We ran r2SCAN with spin–orbit coupling on RuFeTaTi [F-43m, #216] and found that its orbital moments (spins along c, Ru) is 0.002 μB and its orbital moments (spins along a, Fe) is 0.035 μB.

We ran r2SCAN with HSE06 band edges on Mg on Sr's site in SrMgB2O5 [P21/c] (in the growth that favours it most) and found that its formation energy with Fermi level at valence band top (charge +2) is 0.94 eV and its formation energy with Fermi level at valence band top (charge +1) is -0.03 eV.

When AuFeTe4 [C2/m, #12] is calculated with r2SCAN with spin–orbit coupling, the magnetic anisotropy constant is 0.92 MJ/m³, the magnetic anisotropy energy is 0.88 meV per magnetic atom, the magnetic anisotropy field is 11 T, the magnetic hardness parameter is 5.30 and the bound on the energy product is 8 kJ/m³.

We ran r2SCAN with HSE06 band edges on a Ho substitutional on Na in TmNa2RbF6 [R3, #146] (site at 0 0 0.22, multiplicity 3, Wyckoff letter a) and found that its emission width at 300 K (hole capture at charge +1) is 0.76 eV.

When Zn2Au10La [Fmmm, #69] is calculated with r²SCAN, the field gradient's asymmetry (La) is 0.14.

When SrAg5 (0001) grown on Al6Ge5 (10-11) is calculated with r2SCAN+rVV10, the interface dipole is -0.73 eV.

We ran r2SCAN+rVV10 and r2SCAN on ordered CdSe0.2S0.8 [R3m, #160] and found that its hole polaron mass is 1.5 m_e.

We ran r2SCAN with spin–orbit coupling on V2ZrMnO6 [P1, #1] and found that its magnetic anisotropy constant is 0.016 MJ/m³ and its magnetic anisotropy energy is 0.0038 meV per magnetic atom.

When Ba on the Hf site in HfBaN2 [P4/nmm, #129] (under the most favorable growth conditions for the defect) is calculated with r2SCAN with HSE06 band edges, the formation energy with Fermi level in mid gap is 2.23 eV.

When the 193Ir Mössbauer effect in IrMgSi [Pnma, #62] is calculated with r²SCAN, the quadrupole splitting (Ir) is 1.34 mm/s, the field gradient Vzz (Ir) is 8.52 ×10²¹ V/m² and the field gradient's asymmetry (Ir) is 0.34.

When a Ga self-interstitial in Ga2GeO5 [Cmcm, #63] (under the most favorable growth conditions for the defect) is calculated with r2SCAN with HSE06 band edges, the formation energy with Fermi level at valence band top (charge +1) is -0.41 eV.

We ran HSE06 with spin–orbit coupling on In2CuPSe2 [I-4m2, #119] and found that its undoped Seebeck coefficient with scattering by density of states (600 K) is -624 μV/K and its undoped Seebeck coefficient with scattering by density of states (900 K) is -402 μV/K.

When Ga4Au4Mg5 [I4/m, #87] is calculated with r²SCAN, the field gradient Vzz (Au) is -3.25 ×10²¹ V/m², the field gradient's asymmetry (Au) is 0.80, the quadrupole coupling size (Au) is 43.0 MHz and the highest NQR line (Au) is 23.7 MHz.

When FeNi12Sb3 [P4/mmm] is calculated with r2SCAN with spin–orbit coupling, the orbital moments (spins along c, Fe) is 0.052 μB and the orbital moments (spins along a, Fe) is 0.053 μB.

When IrRu3V4 [Pmmm, #47] is calculated with r2SCAN with spin–orbit coupling, the orbital moments (spins along b, Ir) is -0.037 μB and the orbital moments (spins along c, Ir) is -0.033 μB.

When 6H-SiC [P63mc] is calculated with r²SCAN, the electron Frohlich coupling is 0.451, the electron polaron binding is 55 meV and the electron polaron mass is 0.59 m_e.

We ran r²SCAN on ZnIrRuY2 [Imm2, #44] and found that its field gradient's asymmetry (Ru) is 0.34.

We ran r²SCAN on the 119Sn Mössbauer spectrum of Sr5Pd2Sn [I4/mcm] and found that its isomer shift against CaSnO3 or SnO2 (Sn) is 1.92 mm/s, its quadrupole splitting (Sn) is -0.10 mm/s, its field gradient Vzz (Sn) is 1.23 ×10²¹ V/m² and its field gradient's asymmetry (Sn) is 0.00.

We ran r²SCAN on IrB3 [P-6m2] and found that its daylight through a 10 nm film is 54 %.

We ran r²SCAN on YBaSi4N7 [P63mc, #186] and found that its hole polaron mass is 4.6 m_e.

We ran r²SCAN on GaIn2Sr5 [Pbam, #55] and found that its quadrupole coupling size (Ga) is 23.5 MHz and its highest NQR line (Ga) is 12.8 MHz.

When FeVSb [P-3m1, #164] is calculated with r²SCAN, the log moment slope with log volume is 1.05 and the hydrostatic bulk modulus is 89.1 GPa.

When a Cl substitutional on O in lithium ditungstate [P-1, #2] (most favourable growth environment for this defect, position 2i, (x, y, z) = (0.08, 0.71, 0.87)) is calculated with r2SCAN with HSE06 band edges (remark: further charges may be stable), the formation energy with Fermi level at valence band top (charge +1) is -2.15 eV.

When YAg on CdZnTe2(001) is calculated with r2SCAN with HSE06 band edges (remark: this method failed its lab check), the electron barrier is 0.46 eV.

We ran r2SCAN+rVV10 on GaYBa2Te5 [Cmc21, #36] and found that its rms displacement along one axis at 298 K (Ba) is 0.120 Å, its rms displacement along one axis at 298 K (Y) is 0.110 Å, its rms displacement along one axis at 298 K (Ga) is 0.122 Å and its rms displacement along one axis at 298 K (Te) is 0.115 Å.

When Pt5Pd5Co2 [C2/m, #12] is calculated with r2SCAN with spin–orbit coupling, the magnetic anisotropy constant is 0.12 MJ/m³ and the magnetic anisotropy energy is 0.066 meV per magnetic atom.

When PbI2 on HfS2 is calculated with HSE06 with a spin-orbit shift, the computed lower sheet's gap is 2.007 eV and the computed upper sheet's gap is 2.450 eV.

When Hg4Pt [Im-3m, #229] is calculated with r²SCAN, the field gradient Vzz (Pt) is 0.00 ×10²¹ V/m², the field gradient Vzz (Hg) is -56.9 ×10²¹ V/m², the field gradient's asymmetry (Hg) is 0.00, the quadrupole coupling size (Hg) is 533 MHz and the highest NQR line (Hg) is 266 MHz.

When AuNiSe4 [P2/m, #10] is calculated with r²SCAN, the field gradient Vzz (Au) is 23.8 ×10²¹ V/m² and the field gradient's asymmetry (Au) is 0.36.

We ran r2SCAN with spin–orbit coupling on VInCs2Br6 [Fm-3m, #225] and found that its orbital moments (spins along [−0.02 −0.02 1], V) is -0.018 μB, its orbital moments (spins along [−0.02 −0.02 1], Br) is 0.002 μB, its orbital moments (spins along [1 1 0.04], V) is -0.043 μB and its orbital moments (spins along [1 1 0.04], Br) is 0.002 μB.

When a Sn substitutional on In in InBiSe3 [R3m, #160] is calculated with HSE (remark: further charges may be stable), the transition level above valence band (+1/-1) is 0.82 eV and the transition level below conduction band (+1/-1) is 0.40 eV.

When ZrAgF5 [Immm, #71] is calculated with r2SCAN shifted to the HSE06 gap, the onset of direct absorption at 10 per μm is 6.22 eV.